Simulation summary

r²SCAN predicts that BAs (F-43m) with 6.25% of the B atoms replaced by Be (2.3×10²¹ cm⁻³) (periodic charge-neutral doping, pristine r2SCAN lattice constants) (remark: the same calculation in HSE06 missed its lab check) has a SOC-induced change in optical effective mass (undoped host, rigid bands, same hole concentration) of 6 %.
r²SCAN gives BAs (F-43m) with Si on 1.56% of the B sites (5.7×10²⁰ cm⁻³) (periodic array of neutral dopants, at the undoped r2SCAN lattice) (remark: the same calculation in HSE06 missed its lab check) a spin-orbit-induced relative change in m*_opt of the undoped host at equivalent rigid-band electron doping of 0.0 %.
r²SCAN predicts that AlSb (F-43m) with 6.25% of the Al atoms replaced by Mg (1.1×10²¹ cm⁻³) (ordered array of charge-neutral dopants, undoped lattice constants from r2SCAN+rVV10) (remark: the same calculation in HSE06 missed its lab check) has a SOC-induced change in optical effective mass (undoped host, rigid bands, same hole concentration) of 28 %.
r²SCAN gives wurtzite CdS (P63mc) with an Ga-for-Cd substitution level of 2.78%, 5.5×10²⁰ per cm³ (ordered array of charge-neutral dopants, undoped lattice constants from r2SCAN+rVV10) (remark: the same calculation in HSE06 missed its lab check) a spin-orbit-induced relative change in m*_opt of the undoped host at equivalent rigid-band electron doping of 0.0 %.
r²SCAN predicts that AlSb (F-43m) with 6.25% of the Sb atoms replaced by Si (1.1×10²¹ cm⁻³) (ordered array of charge-neutral dopants, undoped lattice constants from r2SCAN+rVV10) (remark: the same calculation in HSE06 missed its lab check) has a SOC-induced change in optical effective mass (undoped host, rigid bands, same hole concentration) of 28 %.
r²SCAN predicts that Al-substituted ZnSe (F-43m, 1.56% Al occupancy on the Zn site, 3.4×10²⁰ cm⁻³) (periodic charge-neutral doping, pristine r2SCAN lattice constants) (remark: the same calculation in HSE06 missed its lab check) has a spin-orbit-induced relative change in m*_opt of the undoped host at equivalent rigid-band electron doping of 0.0 %.
r²SCAN predicts that Mg-doped GaAlAs2 (P-4m2, 6.25% of Ga sites substituted, 6.8×10²⁰ cm⁻³) (ordered alloy phase, periodic dopants in the neutral charge state, lattice vectors of the r2SCAN-relaxed undoped host) (remark: the same calculation in HSE06 missed its lab check) has a SOC-induced change in optical effective mass (undoped host, rigid bands, same hole concentration) of 23 %.
r²SCAN predicts that InSb (F-43m) with Be on 1.56% of the In sites (2.3×10²⁰ cm⁻³) (periodic array of neutral dopants, at the undoped r2SCAN+rVV10 lattice) (remark: the same calculation in HSE06 missed its lab check) has a SOC-induced change in optical effective mass (undoped host, rigid bands, same hole concentration) of 20 %.
r²SCAN gives AlP (F-43m) with 6.25% of the Al atoms replaced by Sn (1.5×10²¹ cm⁻³) (periodic charge-neutral doping, pristine r2SCAN lattice constants) (remark: the same calculation in HSE06 missed its lab check) a spin-orbit-induced relative change in m*_opt of the undoped host at equivalent rigid-band electron doping of 0.0 %.
r²SCAN predicts that 2H-CdSe (P6₃mc) doped with In at 6.25% of the Cd sites (1.1×10²¹ In per cm³) (ordered array of charge-neutral dopants, undoped lattice constants from r2SCAN+rVV10) (remark: the same calculation in HSE06 missed its lab check) has a spin-orbit-induced relative change in m*_opt of the undoped host at equivalent rigid-band electron doping of 0.0 %.
r²SCAN predicts that BP (F-43m) with C on 1.56% of the B sites (6.7×10²⁰ cm⁻³) (periodic array of neutral dopants, at the undoped r2SCAN lattice) (remark: the same calculation in HSE06 missed its lab check) has a spin-orbit-induced relative change in m*_opt of the undoped host at equivalent rigid-band electron doping of 0.0 %.